Relaxed structures from a DFT study of Pd substituting for Al at the (112)[1-10] symmetric tilt grain boundary in θ-CuAl2

They can include metastable forms and reference structures, such as a clean host or a free molecule. Learned potentials proposed many of the starting structures, and made any amorphous part.

A slab (91 Al, 46 Cu and 1 Pd atoms), relaxed in r2SCAN with the first 26 atoms held:
138
Lattice="8.4873 4.8752 0 0 9.7504 0 0 0 36.73" pbc="T T F"
Al 4.653 9.861 16.33
Cu 5.326 12.283 16.344
Cu 1.134 2.365 16.442
Cu 1.128 7.278 16.404
Cu 5.34 7.372 16.353
Al 7.498 8.501 16.944
Al 7.402 13.268 17.236
Al 3.289 3.054 17.622
Al 3.202 7.982 17.62
Al 0.022 5.878 18.091
Al 8.321 5.877 18.073
Cu 2.542 5.522 18.235
Cu 2.274 10.495 18.33
Al 5.314 6.227 18.544
Cu 5.461 8.673 18.502
Al 5.428 11.358 18.605
Al 1.071 3.484 19.176
Al 1.094 8.432 19.334
Cu 7.394 7.242 19.864
Cu 7.496 12.094 19.878
Cu 3.29 2.313 19.969
Cu 3.291 7.186 19.957
Al 6.75 4.679 20.083
Al 3.899 9.619 20.14
Al 6.899 9.654 20.135
Al 3.986 4.658 20.159
Al 3.207 8.314 6.543
Al 3.2 3.48 6.975
Cu 3.199 6.042 7.183
Al 7.556 6.229 7.54
Al 7.323 11.101 7.537
Al 1.127 4.961 7.655
Al 5.26 4.967 7.69
Cu 1.133 7.435 7.791
Cu 5.27 7.442 7.806
Cu 1.137 2.538 7.917
Cu 5.264 12.294 7.929
Al 1.75 9.945 7.954
Al 4.642 9.949 7.976
Al 7.391 8.647 8.603
Al 7.491 13.518 8.594
Al 3.204 7.396 9.35
Al 3.205 2.399 9.468
Cu 1.095 3.789 10.002
Cu 5.313 3.795 10.024
Al 0.334 6.22 10.02
Al 6.065 6.237 10.044
Cu 1.068 8.616 10.009
Cu 5.326 8.626 10.041
Al 0.316 1.347 10.061
Al 6.084 11.108 10.08
Al 3.202 5.055 10.679
Al 3.195 9.833 10.709
Al 7.442 8.579 11.434
Al 7.438 13.452 11.435
Al 1.838 2.514 12.094
Cu 1.077 4.947 12.1
Cu 5.317 4.962 12.13
Al 1.842 7.389 12.086
Al 4.543 7.404 12.113
Cu 1.065 9.821 12.104
Cu 5.323 9.841 12.147
Al 4.558 12.284 12.119
Al 7.441 6.228 12.745
Al 7.441 11.097 12.754
Al 3.197 4.88 13.523
Al 3.191 9.728 13.517
Al 0.258 3.646 14.149
Cu 1.067 1.268 14.18
Al 6.098 3.704 14.209
Cu 1.062 6.145 14.173
Cu 5.325 6.172 14.212
Al 0.272 8.526 14.163
Al 6.089 8.587 14.227
Cu 5.315 11.037 14.23
Al 3.188 2.525 14.852
Al 3.194 7.405 14.864
Al 7.442 5.951 15.543
Al 7.454 10.951 15.557
Al 1.781 4.774 16.07
Al 1.818 9.681 16.083
Al 4.601 4.946 16.241
Al 1.144 1.106 20.706
Al 1.178 5.892 20.7
Al 5.379 7.304 21.393
Al 5.403 12.119 21.38
Cu 7.507 6.043 22.039
Al 2.46 3.54 22.118
Cu 3.278 6.027 22.125
Al 2.492 8.422 22.138
Al 8.29 8.428 22.1
Cu 7.542 10.923 22.116
Al 8.314 13.326 22.065
Cu 3.276 10.897 22.152
Al 5.399 4.736 22.711
Al 5.402 9.609 22.793
Al 1.146 1.208 23.528
Al 1.151 6.113 23.555
Cu 7.535 4.838 24.118
Al 4.025 2.395 24.224
Cu 3.242 4.822 24.185
Al 4.01 7.267 24.243
Al 6.753 7.268 24.189
Cu 3.282 9.697 24.228
Cu 7.513 9.703 24.204
Al 6.756 12.137 24.169
Al 1.13 3.566 24.772
Al 1.183 8.452 24.893
Al 5.375 4.904 25.435
Al 5.391 9.778 25.636
Al 8.353 6.085 26.23
Cu 7.562 13.338 26.179
Cu 3.281 3.651 26.301
Al 2.474 6.081 26.332
Cu 7.45 8.498 26.328
Al 2.585 10.952 26.339
Cu 3.268 8.507 26.353
Al 8.223 10.939 26.354
Al 5.354 7.237 26.922
Al 5.38 12.176 26.885
Al 1.134 3.437 27.405
Al 6.45 4.921 27.8
Al 1.043 8.59 27.762
Cu 7.396 7.136 28.533
Cu 3.325 7.227 28.505
Cu 7.422 12.26 28.525
Cu 3.333 2.351 28.564
Al 3.375 4.771 28.685
Al 3.319 9.649 28.66
Al 7.477 9.612 28.729
Al 1.131 6.218 28.975
Al 1.092 1.239 29.148
Cu 5.375 8.542 29.265
Al 5.406 11.04 29.454
Cu 5.377 3.69 29.594
Pd 1.161 3.788 29.697
Al 5.335 6.202 29.843
Al 7.614 4.648 30.159

A slab (91 Al, 46 Cu and 1 Pd atoms), relaxed in r2SCAN with the first 26 atoms held:
138
Lattice="8.4873 4.8752 0 0 9.7504 0 0 0 36.73" pbc="T T F"
Al 4.653 9.861 16.33
Cu 5.326 12.283 16.344
Cu 1.134 2.365 16.442
Cu 1.128 7.278 16.404
Cu 5.34 7.372 16.353
Al 7.498 8.501 16.944
Al 7.402 13.268 17.236
Al 3.289 3.054 17.622
Al 3.202 7.982 17.62
Al 0.022 5.878 18.091
Al 8.321 5.877 18.073
Cu 2.542 5.522 18.235
Cu 2.274 10.495 18.33
Al 5.314 6.227 18.544
Cu 5.461 8.673 18.502
Al 5.428 11.358 18.605
Al 1.071 3.484 19.176
Al 1.094 8.432 19.334
Cu 7.394 7.242 19.864
Cu 7.496 12.094 19.878
Cu 3.29 2.313 19.969
Cu 3.291 7.186 19.957
Al 6.75 4.679 20.083
Al 3.899 9.619 20.14
Al 6.899 9.654 20.135
Al 3.986 4.658 20.159
Al 3.204 8.316 6.544
Al 3.198 3.481 6.975
Cu 3.196 6.043 7.18
Al 7.553 6.231 7.545
Al 7.322 11.104 7.536
Al 1.126 4.963 7.656
Al 5.256 4.97 7.694
Cu 1.131 7.437 7.791
Cu 5.268 7.444 7.806
Cu 1.136 2.539 7.919
Cu 5.263 12.295 7.93
Al 1.748 9.946 7.955
Al 4.639 9.951 7.976
Al 7.389 8.65 8.603
Al 7.489 13.519 8.594
Al 3.201 7.395 9.35
Al 3.203 2.401 9.469
Cu 1.092 3.79 10.004
Cu 5.311 3.796 10.025
Al 0.333 6.222 10.02
Al 6.064 6.239 10.046
Cu 1.066 8.617 10.009
Cu 5.324 8.628 10.04
Al 0.315 1.348 10.062
Al 6.084 11.11 10.08
Al 3.2 5.056 10.681
Al 3.193 9.834 10.71
Al 7.439 8.581 11.436
Al 7.437 13.453 11.435
Al 1.838 2.515 12.095
Cu 1.075 4.948 12.101
Cu 5.316 4.963 12.131
Al 1.84 7.39 12.087
Al 4.541 7.406 12.113
Cu 1.063 9.822 12.105
Cu 5.321 9.843 12.146
Al 4.557 12.285 12.12
Al 7.439 6.229 12.747
Al 7.44 11.1 12.755
Al 3.195 4.882 13.524
Al 3.191 9.729 13.518
Al 0.257 3.647 14.149
Cu 1.065 1.27 14.181
Al 6.096 3.706 14.209
Cu 1.06 6.146 14.175
Cu 5.322 6.174 14.213
Al 0.271 8.528 14.164
Al 6.087 8.588 14.225
Cu 5.314 11.038 14.23
Al 3.188 2.527 14.854
Al 3.193 7.408 14.863
Al 7.441 5.952 15.542
Al 7.452 10.95 15.559
Al 1.779 4.774 16.072
Al 1.82 9.682 16.081
Al 4.602 4.946 16.241
Al 1.13 1.11 20.708
Al 1.18 5.895 20.696
Al 5.373 7.267 21.385
Al 5.402 12.136 21.376
Al 2.468 3.543 22.139
Cu 3.27 6.013 22.141
Cu 7.5 6.045 22.059
Al 2.476 8.411 22.121
Al 8.304 8.427 22.105
Cu 3.259 10.907 22.139
Cu 7.546 10.936 22.112
Al 8.298 13.336 22.084
Al 5.405 9.593 22.656
Al 5.392 4.729 22.764
Al 1.131 1.258 23.55
Al 1.162 6.114 23.566
Cu 3.249 4.804 24.222
Cu 7.525 4.862 24.154
Al 4.03 7.269 24.217
Al 6.772 7.287 24.227
Cu 3.225 9.699 24.188
Cu 7.578 9.703 24.187
Al 6.728 12.159 24.183
Al 3.996 2.392 24.258
Al 1.163 8.476 24.907
Al 1.132 3.569 24.957
Al 5.413 9.801 25.26
Al 5.363 4.935 25.542
Cu 7.543 13.363 26.216
Al 2.51 6.104 26.301
Al 8.407 6.143 26.271
Cu 3.255 8.46 26.313
Al 8.264 11.001 26.315
Cu 3.228 3.626 26.363
Cu 7.456 8.573 26.4
Al 2.696 10.898 26.492
Al 5.362 7.264 27.028
Al 5.409 12.284 27.042
Pd 5.034 9.893 27.572
Al 1.149 3.572 27.824
Al 1.105 8.645 27.759
Al 6.592 4.98 27.91
Al 3.614 4.835 28.513
Cu 7.421 7.228 28.597
Cu 3.346 7.307 28.585
Cu 7.498 12.32 28.637
Cu 3.372 2.35 28.669
Al 1.178 6.156 28.779
Al 7.392 9.709 28.769
Al 1.057 1.266 29.148
Al 3.196 9.621 29.329
Cu 5.451 3.746 29.685
Cu 5.409 8.541 29.708
Al 5.435 11.132 29.86
Al 5.4 6.209 29.986
Al 7.692 4.644 30.3

A slab (91 Al, 46 Cu and 1 Pd atoms), relaxed in r2SCAN with the first 26 atoms held:
138
Lattice="8.4873 4.8752 0 0 9.7504 0 0 0 36.73" pbc="T T F"
Al 4.653 9.861 16.33
Cu 5.326 12.283 16.344
Cu 1.134 2.365 16.442
Cu 1.128 7.278 16.404
Cu 5.34 7.372 16.353
Al 7.498 8.501 16.944
Al 7.402 13.268 17.236
Al 3.289 3.054 17.622
Al 3.202 7.982 17.62
Al 0.022 5.878 18.091
Al 8.321 5.877 18.073
Cu 2.542 5.522 18.235
Cu 2.274 10.495 18.33
Al 5.314 6.227 18.544
Cu 5.461 8.673 18.502
Al 5.428 11.358 18.605
Al 1.071 3.484 19.176
Al 1.094 8.432 19.334
Cu 7.394 7.242 19.864
Cu 7.496 12.094 19.878
Cu 3.29 2.313 19.969
Cu 3.291 7.186 19.957
Al 6.75 4.679 20.083
Al 3.899 9.619 20.14
Al 6.899 9.654 20.135
Al 3.986 4.658 20.159
Al 3.205 8.316 6.545
Al 3.2 3.481 6.977
Cu 3.198 6.043 7.18
Al 7.554 6.232 7.543
Al 7.324 11.103 7.541
Al 1.128 4.963 7.662
Al 5.258 4.969 7.693
Cu 1.133 7.436 7.793
Cu 5.27 7.444 7.807
Cu 1.137 2.539 7.921
Cu 5.264 12.295 7.933
Al 1.75 9.946 7.957
Al 4.64 9.95 7.98
Al 7.39 8.649 8.604
Al 7.491 13.52 8.596
Al 3.204 7.393 9.351
Al 3.204 2.401 9.471
Cu 1.093 3.789 10.007
Cu 5.312 3.796 10.027
Al 0.333 6.222 10.024
Al 6.064 6.238 10.046
Cu 1.068 8.616 10.011
Cu 5.326 8.626 10.043
Al 0.315 1.348 10.064
Al 6.085 11.109 10.082
Al 3.201 5.057 10.682
Al 3.194 9.833 10.711
Al 7.44 8.58 11.437
Al 7.439 13.454 11.435
Al 1.838 2.515 12.097
Cu 1.075 4.947 12.103
Cu 5.317 4.962 12.132
Al 1.841 7.39 12.089
Al 4.542 7.404 12.114
Cu 1.065 9.822 12.107
Cu 5.322 9.841 12.147
Al 4.558 12.285 12.122
Al 7.441 6.227 12.748
Al 7.441 11.1 12.753
Al 3.196 4.885 13.523
Al 3.192 9.728 13.52
Cu 1.067 1.269 14.182
Al 0.257 3.647 14.151
Al 6.099 3.705 14.212
Cu 1.06 6.146 14.175
Cu 5.325 6.173 14.214
Al 0.272 8.527 14.165
Al 6.088 8.588 14.228
Cu 5.316 11.038 14.229
Al 3.189 2.527 14.851
Al 3.193 7.405 14.862
Al 7.442 5.952 15.543
Al 7.452 10.952 15.559
Al 1.782 4.775 16.07
Al 1.818 9.681 16.085
Al 4.6 4.947 16.242
Al 1.149 1.104 20.71
Al 1.188 5.892 20.692
Al 5.378 7.292 21.393
Al 5.405 12.126 21.382
Cu 7.511 6.037 22.038
Al 2.47 3.544 22.145
Cu 3.275 6.017 22.144
Al 2.491 8.42 22.139
Al 8.309 8.422 22.078
Cu 7.561 10.935 22.087
Al 8.317 13.331 22.065
Cu 3.28 10.906 22.157
Al 5.392 4.739 22.736
Al 5.407 9.615 22.74
Al 1.144 1.232 23.539
Al 1.163 6.116 23.559
Cu 7.537 4.84 24.124
Al 6.744 7.259 24.145
Cu 7.532 9.695 24.132
Al 6.731 12.156 24.135
Cu 3.237 4.821 24.237
Cu 3.26 9.703 24.216
Al 4.012 2.403 24.26
Al 4.018 7.278 24.25
Al 1.163 3.548 24.895
Al 1.172 8.476 24.932
Al 5.366 4.92 25.458
Al 5.389 9.802 25.491
Al 8.363 11.035 26.111
Cu 7.522 8.453 26.21
Cu 7.51 13.363 26.21
Al 8.339 6.088 26.253
Cu 3.24 3.65 26.384
Al 2.576 6.127 26.38
Cu 3.281 8.548 26.356
Al 2.542 10.974 26.365
Al 5.345 7.316 26.962
Al 5.306 12.172 26.976
Al 1.038 3.522 27.767
Al 6.391 4.983 27.831
Al 1.067 8.417 27.815
Al 6.587 9.952 27.833
Pd 0.874 5.914 28.462
Cu 3.26 2.394 28.6
Cu 3.338 7.288 28.566
Cu 7.348 7.289 28.559
Al 3.436 9.703 28.639
Cu 7.26 12.366 28.594
Al 3.191 4.848 28.824
Al 1.011 1.159 28.969
Cu 5.249 3.769 29.624
Cu 5.462 8.655 29.582
Al 5.255 6.268 29.884
Al 5.36 11.127 29.896
Al 7.807 9.571 30.086
Al 7.529 4.689 30.191

A slab (91 Al, 46 Cu and 1 Pd atoms), relaxed in r2SCAN with the first 26 atoms held:
138
Lattice="8.4873 4.8752 0 0 9.7504 0 0 0 36.73" pbc="T T F"
Al 4.653 9.861 16.33
Cu 5.326 12.283 16.344
Cu 1.134 2.365 16.442
Cu 1.128 7.278 16.404
Cu 5.34 7.372 16.353
Al 7.498 8.501 16.944
Al 7.402 13.268 17.236
Al 3.289 3.054 17.622
Al 3.202 7.982 17.62
Al 0.022 5.878 18.091
Al 8.321 5.877 18.073
Cu 2.542 5.522 18.235
Cu 2.274 10.495 18.33
Al 5.314 6.227 18.544
Cu 5.461 8.673 18.502
Al 5.428 11.358 18.605
Al 1.071 3.484 19.176
Al 1.094 8.432 19.334
Cu 7.394 7.242 19.864
Cu 7.496 12.094 19.878
Cu 3.29 2.313 19.969
Cu 3.291 7.186 19.957
Al 6.75 4.679 20.083
Al 3.899 9.619 20.14
Al 6.899 9.654 20.135
Al 3.986 4.658 20.159
Al 3.048 8.373 6.501
Pd 0.496 9.451 6.533
Al 3.184 3.453 6.953
Cu 3.175 6.059 7.154
Al 7.489 6.301 7.4
Al 7.323 11.092 7.53
Al 1.124 4.931 7.669
Al 5.216 4.957 7.662
Cu 5.238 7.434 7.742
Cu 1.116 7.349 7.848
Cu 1.119 2.526 7.914
Al 4.737 9.897 7.894
Cu 5.26 12.284 7.913
Al 2.043 10.042 8.236
Al 7.516 13.548 8.538
Al 7.375 8.628 8.595
Al 3.208 7.427 9.32
Al 3.215 2.439 9.5
Cu 1.088 3.792 10.005
Cu 5.319 3.794 9.999
Al 0.313 6.221 10.03
Al 6.042 6.234 9.998
Cu 1.062 8.614 10.038
Cu 5.325 8.62 10.03
Al 0.271 1.357 10.068
Al 6.066 11.1 10.066
Al 3.194 5.081 10.663
Al 3.213 9.839 10.759
Al 7.438 8.573 11.428
Al 7.435 13.462 11.414
Al 1.831 2.516 12.096
Cu 1.069 4.95 12.102
Cu 5.316 4.963 12.108
Al 1.847 7.387 12.103
Al 4.55 7.402 12.111
Cu 1.066 9.824 12.118
Cu 5.329 9.837 12.148
Al 4.56 12.287 12.119
Al 7.439 6.224 12.743
Al 7.439 11.105 12.746
Al 3.196 4.883 13.51
Al 3.195 9.727 13.537
Cu 1.068 1.272 14.187
Al 0.256 3.645 14.151
Al 6.099 3.706 14.204
Cu 1.056 6.144 14.175
Cu 5.325 6.165 14.207
Al 0.27 8.527 14.169
Al 6.087 8.582 14.228
Cu 5.315 11.037 14.229
Al 3.189 2.532 14.851
Al 3.193 7.398 14.862
Al 7.441 5.957 15.538
Al 7.45 10.949 15.562
Al 1.785 4.775 16.067
Al 1.811 9.679 16.09
Al 4.603 4.947 16.242
Al 1.137 1.101 20.708
Al 1.184 5.898 20.691
Al 5.376 7.285 21.389
Al 5.402 12.141 21.384
Al 2.469 3.546 22.135
Cu 3.276 6.016 22.127
Cu 7.505 6.035 22.064
Al 2.48 8.416 22.127
Al 8.305 8.426 22.082
Cu 3.269 10.91 22.149
Cu 7.547 10.941 22.087
Al 8.305 13.334 22.084
Al 5.395 9.61 22.723
Al 5.401 4.737 22.785
Al 1.132 1.228 23.54
Al 1.163 6.112 23.542
Al 6.728 7.264 24.149
Cu 7.532 9.719 24.127
Al 4.034 2.4 24.232
Cu 3.283 4.82 24.208
Cu 7.521 4.826 24.177
Al 4.007 7.268 24.225
Cu 3.233 9.694 24.196
Al 6.769 12.15 24.193
Al 1.175 3.589 24.871
Al 1.129 8.441 24.903
Al 5.358 9.775 25.459
Al 5.404 4.905 25.623
Cu 7.535 8.47 26.166
Al 8.361 10.981 26.237
Cu 3.277 3.644 26.337
Al 2.567 6.083 26.321
Al 8.242 6.104 26.258
Cu 3.235 8.511 26.308
Al 2.484 10.989 26.271
Cu 7.496 13.382 26.315
Al 5.374 7.285 26.911
Al 5.354 12.128 26.924
Al 1.054 3.712 27.705
Al 1.132 8.438 27.769
Al 6.483 9.812 27.818
Cu 3.319 2.373 28.511
Al 7.342 4.826 28.544
Cu 3.309 7.253 28.529
Cu 7.424 7.404 28.525
Al 3.539 9.691 28.506
Cu 7.387 12.063 28.49
Al 3.332 4.802 28.639
Al 1.133 1.254 28.742
Al 1.057 6.092 29.019
Cu 5.362 3.698 29.318
Al 5.363 6.213 29.543
Cu 5.404 8.598 29.625
Al 5.358 11.111 29.868
Al 7.631 9.57 30.193

A slab (92 Al and 46 Cu atoms), relaxed in r2SCAN with the first 26 atoms held:
138
Lattice="8.4873 4.8752 0 0 9.7504 0 0 0 36.73" pbc="T T F"
Al 4.653 9.861 16.33
Cu 5.326 12.283 16.344
Cu 1.134 2.365 16.442
Cu 1.128 7.278 16.404
Cu 5.34 7.372 16.353
Al 7.498 8.501 16.944
Al 7.402 13.268 17.236
Al 3.289 3.054 17.622
Al 3.202 7.982 17.62
Al 0.022 5.878 18.091
Al 8.321 5.877 18.073
Cu 2.542 5.522 18.235
Cu 2.274 10.495 18.33
Al 5.314 6.227 18.544
Cu 5.461 8.673 18.502
Al 5.428 11.358 18.605
Al 1.071 3.484 19.176
Al 1.094 8.432 19.334
Cu 7.394 7.242 19.864
Cu 7.496 12.094 19.878
Cu 3.29 2.313 19.969
Cu 3.291 7.186 19.957
Al 6.75 4.679 20.083
Al 3.899 9.619 20.14
Al 6.899 9.654 20.135
Al 3.986 4.658 20.159
Al 0.716 9.385 6.144
Al 3.208 8.378 6.453
Al 3.232 3.462 6.968
Cu 3.21 6.076 7.209
Al 7.564 6.223 7.288
Al 7.39 11.111 7.537
Al 1.172 4.937 7.67
Al 5.262 4.953 7.685
Cu 5.32 7.408 7.743
Cu 1.138 7.465 7.804
Cu 1.181 2.467 7.898
Al 4.865 9.896 7.862
Cu 5.315 12.288 7.925
Al 2.17 9.993 8.303
Al 7.442 8.57 8.546
Al 7.537 13.573 8.598
Al 3.247 7.427 9.322
Al 3.264 2.434 9.513
Al 0.286 1.322 10.027
Cu 1.121 3.767 9.987
Cu 5.338 3.785 10.023
Al 0.366 6.218 10.021
Al 6.072 6.214 10.023
Cu 5.383 8.613 10.006
Cu 1.098 8.6 10.069
Al 6.125 11.102 10.078
Al 3.213 5.073 10.649
Al 3.24 9.821 10.783
Al 7.471 8.554 11.41
Al 7.452 13.469 11.429
Al 1.831 2.506 12.094
Cu 1.089 4.942 12.086
Cu 5.317 4.954 12.127
Al 1.866 7.386 12.125
Al 4.581 7.394 12.1
Cu 1.077 9.828 12.132
Cu 5.35 9.822 12.135
Al 4.57 12.278 12.121
Al 7.446 6.226 12.742
Al 7.454 11.094 12.74
Al 3.199 4.87 13.516
Al 3.204 9.73 13.548
Al 0.258 3.645 14.146
Cu 1.071 1.272 14.195
Al 6.107 3.704 14.213
Cu 1.06 6.137 14.172
Cu 5.324 6.165 14.211
Al 0.277 8.523 14.176
Al 6.091 8.581 14.227
Cu 5.321 11.034 14.221
Al 3.193 2.528 14.855
Al 3.194 7.395 14.858
Al 7.442 5.962 15.537
Al 7.454 10.947 15.559
Al 1.792 4.772 16.064
Al 1.808 9.679 16.098
Al 4.608 4.945 16.247
Al 1.137 1.102 20.707
Al 1.185 5.897 20.691
Al 5.377 7.284 21.391
Al 5.402 12.142 21.384
Al 2.468 3.547 22.134
Cu 3.276 6.016 22.126
Cu 7.505 6.035 22.063
Al 2.48 8.416 22.125
Al 8.304 8.427 22.082
Cu 3.269 10.91 22.148
Cu 7.548 10.942 22.085
Al 8.306 13.336 22.084
Al 5.395 9.611 22.723
Al 5.402 4.736 22.786
Al 1.132 1.23 23.541
Al 1.163 6.112 23.541
Al 6.729 7.265 24.149
Cu 7.531 9.721 24.126
Al 4.033 2.401 24.232
Cu 3.283 4.821 24.207
Cu 7.521 4.828 24.177
Al 4.008 7.269 24.224
Cu 3.232 9.695 24.195
Al 6.769 12.152 24.192
Al 1.175 3.591 24.871
Al 1.128 8.441 24.903
Al 5.358 9.778 25.457
Al 5.404 4.906 25.623
Cu 7.534 8.472 26.166
Al 8.361 10.982 26.237
Cu 3.276 3.644 26.336
Al 2.567 6.084 26.32
Al 8.243 6.106 26.257
Cu 3.234 8.512 26.307
Al 2.484 10.99 26.271
Cu 7.496 13.383 26.315
Al 5.373 7.286 26.91
Al 5.353 12.131 26.924
Al 1.055 3.712 27.703
Al 1.131 8.44 27.77
Al 6.477 9.814 27.815
Cu 3.318 2.374 28.511
Al 7.339 4.827 28.542
Cu 3.308 7.254 28.528
Cu 7.423 7.406 28.524
Al 3.538 9.692 28.506
Cu 7.386 12.063 28.491
Al 3.332 4.803 28.637
Al 1.131 1.255 28.743
Al 1.058 6.093 29.018
Cu 5.361 3.699 29.319
Al 5.362 6.215 29.545
Cu 5.403 8.599 29.625
Al 5.356 11.113 29.869
Al 7.631 9.572 30.187

A slab (91 Al, 46 Cu and 1 Pd atoms), relaxed in r2SCAN with the first 26 atoms held:
138
Lattice="8.4873 4.8752 0 0 9.7504 0 0 0 36.73" pbc="T T F"
Al 4.653 9.861 16.33
Cu 5.326 12.283 16.344
Cu 1.134 2.365 16.442
Cu 1.128 7.278 16.404
Cu 5.34 7.372 16.353
Al 7.498 8.501 16.944
Al 7.402 13.268 17.236
Al 3.289 3.054 17.622
Al 3.202 7.982 17.62
Al 0.022 5.878 18.091
Al 8.321 5.877 18.073
Cu 2.542 5.522 18.235
Cu 2.274 10.495 18.33
Al 5.314 6.227 18.544
Cu 5.461 8.673 18.502
Al 5.428 11.358 18.605
Al 1.071 3.484 19.176
Al 1.094 8.432 19.334
Cu 7.394 7.242 19.864
Cu 7.496 12.094 19.878
Cu 3.29 2.313 19.969
Cu 3.291 7.186 19.957
Al 6.75 4.679 20.083
Al 3.899 9.619 20.14
Al 6.899 9.654 20.135
Al 3.986 4.658 20.159
Al 3.207 8.315 6.542
Al 3.2 3.482 6.976
Cu 3.199 6.043 7.183
Al 7.556 6.231 7.543
Al 7.324 11.103 7.535
Al 1.127 4.963 7.655
Al 5.26 4.969 7.691
Cu 1.134 7.437 7.79
Cu 5.271 7.444 7.805
Cu 1.138 2.539 7.918
Cu 5.264 12.295 7.928
Al 1.751 9.946 7.954
Al 4.642 9.95 7.975
Al 7.391 8.649 8.604
Al 7.491 13.519 8.594
Al 3.204 7.397 9.349
Al 3.206 2.401 9.469
Cu 1.094 3.79 10.002
Cu 5.313 3.796 10.024
Al 0.334 6.222 10.02
Al 6.066 6.238 10.045
Cu 1.068 8.617 10.009
Cu 5.326 8.627 10.04
Al 0.316 1.349 10.062
Al 6.085 11.109 10.079
Al 3.202 5.058 10.678
Al 3.195 9.834 10.71
Al 7.442 8.581 11.435
Al 7.439 13.453 11.435
Al 1.838 2.515 12.095
Cu 1.077 4.948 12.1
Cu 5.318 4.963 12.13
Al 1.843 7.39 12.086
Al 4.543 7.405 12.113
Cu 1.065 9.822 12.105
Cu 5.323 9.842 12.146
Al 4.558 12.285 12.119
Al 7.441 6.229 12.746
Al 7.441 11.099 12.753
Al 3.197 4.882 13.523
Al 3.191 9.728 13.518
Al 0.258 3.646 14.148
Cu 1.067 1.269 14.181
Al 6.099 3.705 14.209
Cu 1.062 6.146 14.174
Cu 5.326 6.173 14.212
Al 0.272 8.527 14.163
Al 6.089 8.587 14.226
Cu 5.315 11.038 14.23
Al 3.188 2.526 14.852
Al 3.194 7.407 14.863
Al 7.443 5.948 15.543
Al 7.454 10.95 15.557
Al 1.78 4.774 16.07
Al 1.817 9.681 16.084
Al 4.6 4.947 16.24
Al 1.141 1.103 20.707
Al 1.179 5.895 20.696
Al 5.372 7.307 21.391
Al 5.402 12.123 21.379
Cu 7.5 6.056 22.033
Al 2.463 3.541 22.131
Cu 3.275 6.018 22.13
Al 2.497 8.418 22.129
Al 8.296 8.434 22.109
Cu 7.542 10.921 22.112
Al 8.316 13.329 22.053
Cu 3.273 10.902 22.151
Al 5.384 4.739 22.728
Al 5.407 9.611 22.792
Al 1.143 1.244 23.529
Al 1.15 6.08 23.544
Cu 7.519 4.855 24.092
Al 6.712 12.139 24.141
Al 3.993 2.391 24.242
Cu 3.237 4.816 24.206
Al 4.037 7.267 24.228
Al 6.768 7.276 24.199
Cu 3.29 9.701 24.221
Cu 7.523 9.699 24.205
Al 1.17 8.454 24.751
Al 1.127 3.566 24.918
Al 5.36 4.91 25.487
Al 5.417 9.788 25.641
Cu 7.507 13.35 26.123
Al 8.36 6.105 26.212
Cu 3.217 3.625 26.315
Al 2.496 6.122 26.292
Cu 3.324 8.514 26.337
Cu 7.507 8.508 26.34
Al 8.248 10.991 26.286
Al 2.568 10.931 26.372
Al 5.379 12.187 26.923
Al 5.369 7.238 26.955
Al 1.08 8.548 27.406
Al 1.135 3.564 27.821
Al 6.565 4.923 27.857
Cu 3.299 2.366 28.529
Al 3.538 4.819 28.48
Cu 7.398 7.194 28.509
Cu 3.341 7.244 28.562
Al 7.363 9.706 28.562
Cu 7.419 12.277 28.56
Al 1.145 6.146 28.844
Al 3.288 9.657 28.765
Al 1.001 1.195 29.047
Cu 5.379 8.566 29.299
Al 5.357 11.075 29.53
Cu 5.345 3.699 29.586
Pd 1.207 8.547 29.778
Al 5.383 6.216 29.869
Al 7.492 4.59 30.377
